Computed values

| Crystal | Space group | Case | Functional | Remark | Result |
|---|---|---|---|---|---|
| NaCrF₆ | Fm3̄m | (001) surface plane, 12.2 Å thick layer | r2SCAN+rVV10 | - | net magnetic moment μ 0.1 Bohr magnetons per atom |
| CaRuNiSi₂ | I4̄m2 | (100) surface plane, 4.0 Å thick layer | PBEsol | doubtful | mean density of states in a window of roughly ±0.2 eV centred on EF 0.728 states/eV per atom |
| MgYRh₄Sb₂ | R3̄m | - | r2SCAN | - | mean density of states in a window of roughly ±0.2 eV centred on EF 0.522 states/eV per atom |
| CoPt4Ni | P4/mmm | - | EAM (force field) | - | atomic volume 14 Å^3/atom |
| HfZrTi₂N₄ | P4/mmm | - | vdW-DF-C09 | - | mean density of states in a window of roughly ±0.4 eV centred on EF 0.430 states/eV per atom |
| Rb₂Mg₃GeP₄ | C222 | carbon incorporated on the phosphorus sublattice (CP), 1 of 16 replaced | DD-RSH-CAM | - | calculated largest spacing between adjacent energy levels near the Fermi level 1.826 eV; calculated highest occupied to lowest unoccupied eigenvalue gap 1.826 eV; total magnetic moment per cell 1 μB; maximum site-projected spin moment 0.353 μB |
| Zr₂PtGe₂ | P4/mbm | (100) surface plane, 6.5 Å thick layer | HISS | doubtful: it includes the strain energy of another functional's geometry | surface energy γ 1.7 J/m² |
| Ti₂Co | I4/mmm | (100) surface plane, 11.8 Å thick layer | BLYP | doubtful: it includes the strain energy of another functional's geometry | surface energy γ 2.1 J/m² |
| MoRh₂Al | P4/mmm | - | r2SCAN+D3(BJ)+SOC | - | mean density of states in a window of roughly ±0.2 eV centred on EF 0.328 states/eV per atom; mean carrier speed at the Fermi energy 5.877 10⁵ m/s |
| ZrPd₂Zn₂ | P4/mbm | (100) surface plane, 11.0 Å thick layer | r2SCAN | - | surface energy γ 1.7 J/m² |
| MgY₄Zn₂Al | R3̄m | (101̄0) surface plane, 5.9 Å thick layer | HSEsol | doubtful: it includes the strain energy of another functional's geometry | surface energy γ 1.3 J/m² |
| Y₂Pd₂Au | P4/mbm | (100) surface plane, 7.4 Å thick layer | N12-SX | doubtful | mean density of states in a window of roughly ±0.2 eV centred on EF 0.348 states/eV per atom |
| Co₇Pt₆ | R3̄m | - | r2SCAN | - | heat of formation -0.1 eV atom⁻¹ |
| Tl₃Cd₂I₇ | Pbam | (010) surface plane, 7.4 Å thick layer | r2SCAN | doubtful: it includes the strain energy of another functional's geometry | surface energy γ 0.1 J/m² |
| AgCu₂GaS₄ | Pmn2₁ | - | PBEsol | - | mean density of states in a window of roughly ±0.4 eV centred on EF 0.617 states/eV per atom |
| CrAl | - | slab model of the (110) surface, ca. 11 Å thick, outermost aluminum exchanged for gallium | LDA | doubtful | calculated electronic band gap 0.0 eV |
| BaPd₅ | P6/mmm | copper incorporated on the palladium sublattice (CuPd) (8-fold site), 1 of 30 replaced | PBEsol | - | substitution energy 0.1 eV |
| PdAu₅In₂ | Pbam | neutral vacant gold site (VAu) (site 3 of 3), periodic cell with 32 atoms | HSE06 | - | mean density of states in a window of roughly ±0.4 eV centred on EF 0.281 states/eV per atom |
| Mg₃PtPd₂ | P4/mmm | - | vdW-DF-cx | doubtful: it includes the strain energy of another functional's geometry | heat of formation -0.7 eV atom⁻¹ |
| Ba2IrPtGe | P4/nmm | Ga substituting for Ge, 12.5% Ga | r2SCAN | - | mean density of states in a window of roughly ±0.4 eV centred on EF 0.361 states/eV per atom |
| In₇As₃Sb₄ | C2/m | mercury incorporated on the indium sublattice (HgIn) (next to 1 As and 5 Sb), 1 of 21 replaced | rev-vdW-DF2 | - | mean density of states in a window of roughly ±0.4 eV centred on EF 0.530 states/eV per atom |
| Rb₆AsBi | P6̄m2 | - | HSE06 | - | heat of formation -0.3 eV atom⁻¹ |
| Ba₉Ge₄O | C2/m | neutral vacant barium site (VBa) (14-fold site), 28-atom supercell, referenced to the pure elements | HSE06 | doubtful: it includes the strain energy of another functional's geometry | E_f 2.3 eV |
| Sc2NS | P63/mmc | - | optPBE-vdW | - | calculated electronic band gap 0.0 eV |